Compound; Symmetry; Case; Theory; Remark; Result
CoSi2; Fm-3m; La on Co's site, rich limits set by the pure elements or spontaneous vacancies, ignoring other compounds; RPBE on r2SCAN geometries; not checked against measurements; "solution energy of La under Co-rich conditions, relative to bulk La 4.65 eV; solution energy of La under Si-rich conditions, relative to bulk La 3.41 eV"
single gold adatom on bare WC(0001) ending in W; -; -; transition-state theory on r2SCAN+rVV10; this method missed its lab check on barriers; "single-path hopping rate in the most favourable direction at 25 °C 8.1e+06 s⁻¹; single-path hopping rate in the most favourable direction at 100 °C 9.3e+07 s⁻¹; single-path hopping rate in the most favourable direction at 250 °C 1.5e+09 s⁻¹; single-path hopping rate in the most favourable direction at 400 °C 7e+09 s⁻¹"
initially bare Cu(110), then modified (added H: 1.4 per nm²); -; recoil ejection of CuH from the surface, kick along the outward normal to the group CuH as a whole with ligands that it shared with its neighbours, which has 7 Cu-Cu and 2 H-Cu bonds to the surface and whose Cu lies 0.51 Å below the highest atom, 0.72 nm² cell at 0 K, one trajectory after a recoil of 4.787 eV; r2SCAN molecular dynamics; -; "surface-normal KE of CuH at 151.06 fs 0.52 eV; surface-normal KE of CuH at 195.06 fs 0.33 eV"
interstitial H near the interface of HfO2 on GaN(0001); -; 1.0 Å into the amorphous HfO2 from interface 1, the Ga face, (0001), of GaN against HfO2, bonded to 1 O at charge +1, bonded to 2 Hf at charge -1, Fermi level at the VBM of GaN, against H2 molecules; HISS; "one site in one model; not checked against measurements"; formation energy, charge state +1 -2.74 eV
the aqueous oxidation of the Si-H bond of Si(OH)3-H by H2O2 with HF; -; 3 further explicit waters, etchant at 1 mol/L, its parts already together, multistep oxidation; r2SCAN-D4/SMD//B3LYP-D4; this method missed its lab check; "relative Gibbs energy of the pre-reactive complex (25 °C, separated reactants as zero) 8.7 kJ/mol; activation free energy ΔG‡ from the isolated reactants to TS1 at 25 °C (H transfer with formation of the Si-O bond) 55.3 kJ/mol; ΔG_IM relative to the sum of the isolated reactants (adduct intermediate, T = 25 °C) 51.2 kJ/mol; free energy of the second transition state (H–O bond forming, Si–H and O–O bonds breaking, hydrogen transfer) with respect to the isolated reactants at 25 °C 63.6 kJ/mol; Gibbs free energy of the product complex relative to the separated reactants at 25 °C -464.6 kJ/mol"
fluorine substituting for oxygen in amorphous Ga2O3; -; O site, d(Ga–O) = 1.84, 1.84, 1.91 Å in the defect-free cell, E_F = E_CBM, chemical potentials from ½F2 and ½O2; r2SCAN meta-GGA; "a learned potential made the glass; not checked against measurements; one site in one model; may include the glass's own relaxation; includes a lasting rearrangement of the glass"; formation energy of the defect in the +1 charge state 0.07 eV
the gas-phase reaction AlCl3(py) → AlCl3 + pyridine; -; py: pyridine; a collision-limit estimate on PBE0-D3(BJ); not checked against measurements; "log10 of the upper limit to the high-pressure-limit rate constant (s⁻¹) at 200 °C -0.7; log10 of the upper limit to the high-pressure-limit rate constant (s⁻¹) at 300 °C 2.7"
ScBr3* → ScBr2* + Br* on Al/Sc-terminated Al3Sc(111) with 8.6 preadsorbed CH3 per nm²; -; surface cell area 1.16 nm²; harmonic transition-state theory on RPBE//rev-vdW-DF2; "the barrier may be too high, as the path starts above the reactants' lowest state; the saddle has no imaginary mode on a rigid slab; may be too fast, as any rise to the separated fragments isn't counted"; log10 of the unblocked reaction probability per gas-surface encounter at 300 °C (no blocking by the layer) -22.9
uncovered (0001) face of cobalt; -; "surface Co atom (bonded to 9 Co, and to S of the adsorbate; 0.1 Å above the adsorbate-free surface's top heavy atom; one of 3 alike) beside reacted COS (split into CO (on Co) and S (on Co)), coverage 1.19 × 10¹⁴ cm⁻²"; r2SCAN ΔSCF on r2SCAN+rVV10 geometries; "its lab check passed, but had no case like this; other products may be lower; about the mean of a spin-split line"; "E_B(Co 2p3/2) − E_B(substrate Co 2p3/2) -0.08 eV; Co 2p3/2 core-level shift excluding final-state screening, relative to the same line of the substrate -0.05 eV; ΔBE_final(Co 2p3/2) vs. substrate peak -0.03 eV"
NbAs; I41md; free-standing 0.68 nm thick (112) film, 6 atomic layers, unlike faces with the top one Nb-terminated, with 3.2 O atoms/nm² adsorbed in an ordered layer on the top face, 300 K, current along [1-10], by projection on atomic spheres; r2SCAN meta-GGA; "magnetic here, unlike the bulk, perhaps spuriously; functionals differ widely on its moments; very sensitive to the Fermi level"; "fraction of the ballistic conductance carried by the adsorbed O atoms 1.4 %; relative contribution of atomic layer 1 from the top (niobium) to the ballistic conductance 39.9 %; relative contribution of atomic layer 2 from the top (arsenic) to the ballistic conductance 3.9 %; relative contribution of atomic layer 3 from the top (niobium) to the ballistic conductance 20.3 %; relative contribution of atomic layer 4 from the top (arsenic) to the ballistic conductance 2.3 %; relative contribution of atomic layer 5 from the top (niobium) to the ballistic conductance 28.5 %"
hydroxylated (-111)-oriented monoclinic HfO2 surface with 2.3 × 10¹⁴ terminal and 2.3 × 10¹⁴ bridging OH per cm²; -; "band of the antisymmetric Si-C stretch of CH3 bonded to Si (mixed with the rock of CH3 bonded to Si; 2 modes per cell) at the reacting site after the step O-H* + SiMe3Cl → O-SiMe3* + HCl, cell area 1.3 nm²"; DFT (PBEsol); "not checked against measurements; the product may have lower forms; rough, from few k-points"; sum of the two in-plane components of the infrared intensity per cell 4.0 km/mol
bulk ZnTe (F-43m) in which Cl substitutes for 6.25% of the Te (N_Cl = 1.1×10²¹ cm⁻³); -; periodic impurity array (q = 0), undoped r2SCAN+rVV10 latt. params., w/o SOC; r2SCAN meta-GGA; the same calculation in HSE06 missed its lab check; calculated doped-minus-undoped band gap difference using the host-like band edges -0.255 eV
clean bixbyite In2O3(111) surface; -; O atom (bonded to Mo, and to In of the surface) of intact adsorbed MoO2Cl2, coverage 0.56 × 10¹⁴ cm⁻²; HSE06 ΔSCF on r2SCAN+rVV10 geometries; "not checked against measurements; at best metastable, as a reacted form is lower; less sure, as electrons probably drifted into a level that the hole pulls down"; O 1s XPS chemical shift referenced to the O atom bonded to Mo in the free MoO2Cl2 molecule -1.91 eV
a shorted capacitor of wurtzite AlN (0001) between Al(111) electrodes; -; 8 cation planes thick, fcc Al strained to fit the film, abrupt single-domain model, polarized from bottom to top, with one N vacancy in the layer of cation plane 4 from the bottom, one per 58 Å², neutral cell; r2SCAN+rVV10; "not checked against measurements; an electrode reconstructed"; vacancy–Al NN distance in the optimized structure 1.91 Å
α-alumina; -; W at the Al position (W_Al), spin state with total moment 1 μB for defect charge +2 and 2 μB for defect charge +1; DD-r2SCAN; a lower state was found; "(2+/+) double donor level above the valence band 3.97 eV; (2+/+) double donor level below the conduction band 6.18 eV"
reaction MoCp(CO)2(NO)* → Mo(CO)2(NO)* + (Cp)* on Mo(321) precovered with 10.8 NH per nm²; -; surface cell area 1.67 nm²; harmonic transition-state theory on optB88-vdW//rev-vdW-DF2; "the same calculation in rev-vdW-DF2 missed its lab check on clean surfaces' barriers; the surface itself rearranges; an adsorbed state may be short-lived; it may split as it lands; the barrier may be far too high, as the path may not begin at the reactant's lowest pose; only an estimate, as no saddle converged; may be too fast, as any rise to the separated fragments isn't counted"; "base-10 logarithm of the forward reaction rate constant in s⁻¹ at 200 °C -10.8; base-10 logarithm of the forward reaction rate constant in s⁻¹ at 300 °C -6.7; base-10 logarithm of the forward reaction rate constant in s⁻¹ at 400 °C -3.8"
low-cristobalite SiO2 (101) facet terminated by single silanols at 4.9/nm²; -; "Ti atom (in C9H17N2O3Ti; bonded to 2 N and C, and to O of the surface) of the adsorbed product of the step O-Ti(C5H5)(NMe2)2* + O3 → O-Ti(NMe2)2(C5H5O3)* (earlier: TiCp(NMe2)3 binds at O-H and loses NMe2 as HNMe2), coverage 0.61 × 10¹⁴ cm⁻²"; r2SCAN+rVV10; the product may have lower forms; "shortest Ti–N bond length 1.86 Å; longest Ti–N bond 1.91 Å; Ti–C bond length 2.16 Å; Ti–O bond length to the surface 1.84 Å; height above the topmost non-hydrogen atom of the adsorbate-free surface 1.5 Å"
freestanding (100)-oriented antipolar Pbca ZrO2 thin film with a thickness of 6 cation layers; -; indices based on a 10.1 × 5.3 × 5.1 Å unit cell, +1.5% in-plane biaxial strain, no adsorbates; PBEsol on r2SCAN+rVV10 geometries; "not checked against measurements; it may have no barrier to the lower form; only metastable"; "surface energy (mean of both faces, relative to the equally strained crystal) 1.6 J/m^2; energy with respect to strain-free monoclinic bulk (P21/c) 533.2 meV per cation; unsigned vacuum potential jump ΔV_vac between opposite faces 0.00 eV"
rutile titanium dioxide; P42/mnm, No. 136; Ru at the Ti position (Ru_Ti), spin state with total moment 2 μB for defect charge +2 and 3 μB for defect charge +1; r2SCAN meta-GGA; "depends on the cell's size; the host itself traps this carrier about as well; this method missed its lab check"; "(2+/+) double donor level above the valence band 0.14 eV; (2+/+) double donor level below the conduction band 2.07 eV"
amorphous Ga-Zn-O with Ga:Zn = 2:1; -; "O atom (bonded to 3 Ga; 1.93 Å from the defect) at interstitial H (charge +1; as a hydroxyl; nearest metals Zn at 2.3 Å, Ga at 2.4 Å, Ga at 2.9 Å, Zn at 3.0 Å and Ga at 3.1 Å)"; HSE06 on r2SCAN geometries; "such values missed their lab check; a learned potential made the glass; includes a lasting rearrangement of the glass"; ¹⁷O NMR quadrupolar coupling parameter C_Q 4.27 MHz
otherwise H-terminated Si(001)-(2×1); -; "reaction C3H7* → H* + C3H6(g) (β-hydride elimination; the group's β H atom goes to the Si atom that bore the alkyl) at the two atoms of one dimer (Si-C3H7 and Si-H), 2.36 nm² supercell"; r2SCAN+rVV10; -; "ZPE correction to the activation barrier -0.18 eV; zero-point vibrational energy correction to the reaction energy with the products separated -0.18 eV"
a-InGaZnO4 (cooling rate 3 K/ps); -; "O atom (bonded to 4 In; 3.82 Å from the defect) at an O vacancy holding two H (charge +2; as one H on metal and a hydroxyl; the missing O was bonded to 2 In and 2 Zn; nearest metals In at 2.1 Å, In at 2.1 Å, Zn at 2.2 Å, Zn at 2.5 Å and Ga at 3.4 Å)"; HSE06 on r2SCAN geometries; "such values missed their lab check; a learned potential made the glass; the sign means little, as η is near 1"; ¹⁷O NMR quadrupolar coupling parameter C_Q 1.20 MHz
vanadium nitride; P-6m2, No. 187; Bi at the N position (Bi_N), element-rich limits at μ_i = μ_i(pure element) or where a vacancy formation energy reaches zero, other compounds neglected; RPBE on r2SCAN geometries; not checked against measurements; "solution energy of Bi under V-rich conditions, relative to bulk Bi 11.11 eV; solution energy of Bi under N-rich conditions, relative to bulk Bi 13.06 eV"
gaseous CoCl2(OMe2); -; name: dichloro(dimethyl ether)cobalt; binary-encounter-Bethe (BEB) theory on G0W0 levels//ωB97X-D3(BJ); not checked against measurements; "total electron impact ionisation cross-section at 12 eV 0.463 Å²; total electron impact ionisation cross-section at 15 eV 2.28 Å²; total electron impact ionisation cross-section at 20 eV 5.69 Å²; total electron impact ionisation cross-section at 30 eV 10.9 Å²; total electron impact ionisation cross-section at 50 eV 15.7 Å²; total electron impact ionisation cross-section at 70 eV 17.0 Å²"
layered hexagonal (held flat) AlN with Mg on 37.5% of the cation sites and W on 12.5% of the cation sites; -; stress-free, one quasi-random Al24Mg18W6N48 cell; r2SCAN meta-GGA; not checked against measurements; "a-axis lattice parameter 3.428 Å; lattice constant c 4.280 Å"
platinum dialuminide; Fm-3m, No. 225; I bound to the Al vacancy, I coordinated by 4 Pt and 6 Al, vacancy formation energy included, I from HI releasing H2, removed Al referenced to elemental Al; PBEsol on rescaled r2SCAN geometries; not checked against measurements; "solution energy E_sol excluding zero-point energy 2.62 eV; energy of solution corrected for zero-point vibrations using r2SCAN frequencies 2.63 eV"
β-phase Si3N4 (0001) surface functionalized with NH2 at 6.0 groups/nm² and NH at 6.0 groups/nm²; -; etch step (*N)2(*NH)SiCl + HF(g) + H2O(g) → (*N)2(*NH)SiF + HCl(g) + H2O(g) (HF replacing Cl, with H2O as the proton's relay), 1.50 nm² surface cell; transition-state theory on HSE06-D3(BJ)//r2SCAN+rVV10 with a ωB97M-V cluster correction; "r2SCAN+rVV10 missed its lab check on barriers; a higher saddle may lie on the way"; "log₁₀ of the surface reaction rate constant k (s⁻¹) from the adsorbed state at 25 °C -21.0; log₁₀ of the surface reaction rate constant k (s⁻¹) from the adsorbed state at 250 °C -6.0; log₁₀ of the surface reaction rate constant k (s⁻¹) from the adsorbed state at 600 °C 2.0"
antiferrodistortive strontium titanate; -; Mn at the Ti position (Mn_Ti), charge -2, spin 5/2, about Ci symmetry, nucleus: Mn with 6 O at 2.08 to 2.09 Å, part of the defect and with the most spin; DD-PBE0 on HSE06 geometries; "not checked against measurements; some of the distortion may be the host's own"; ⁵⁵Mn quadrupole coupling constant C_Q -4.63 MHz
polar Pca2₁ Hf0.5Zr0.5O2 with anion-site N at 3.12% and charge-compensating O vacancies at 1.56% of the O sites; -; epitaxially strained to the (111) plane of the polar phase at +2% biaxial strain, in its own lowest-energy orientation, single Hf16Zr16O61N2 SQS; r2SCAN+rVV10; -; "V per cation 34.41 Å³; in-plane film stress, averaged over the two in-plane directions (tensile > 0) 6.9 GPa"
near-interface Ge_In in an a-HfO2/a-In3GaZn2O8 stack; -; 0.7 Å deep in the a-In3GaZn2O8 layer measured from interface 2, bonded to 6 O; r2SCAN meta-GGA; "one site in one model; one charge is only metastable; the same calculation in HSE06 missed its lab check"; (+1/-1) charge transition level above the a-In3GaZn2O8 VBM 2.37 eV
disilicon dinitride oxide; Cmc21, No. 36; W interstitial (W_i), in the lowest-energy configuration along its migration path; r2SCAN meta-GGA; "the supercell may bias an open shell's anisotropy; not checked against measurements"; "algebraically smallest eigenvalue of P_ij, the elastic dipole tensor, in the +2 charge state with E_F at the valence-band edge (positive if the crystal expands) -10.7 eV; middle of the three eigenvalues of the elastic dipole P, charge state q = +2, Fermi level pinned at the VBM, P > 0 for expansion -2.6 eV; largest principal elastic dipole component, q = +2, Fermi level referenced to and set at the VBM (positive sign for lattice dilation) 5.3 eV"
the gas-phase protolysis TiBr4 + PH3 → Ti(PH2)Br3 + HBr; -; -; CCSD(T)//ωB97X-D3(BJ); the same calculation in ωB97M-V missed its lab check on transition metals' reaction enthalpies; ΔH_rxn at 298 K 120.8 kJ/mol